Within PBEsol, Mo2RhNi (Pmmm, No. 47) is found to have an incompressibility of 279 GPa.